We ran r²SCAN+rVV10 on Sn4As3 [R-3m] and found that its real part of the dielectric function at 633 nm is -19 and its ε″(633 nm) is 47.
When LaPdZn3 [P63/mmc] is calculated with r2SCAN meta-GGA, the real part of the dielectric function at 633 nm is -7.4 and the ε″(633 nm) is 19.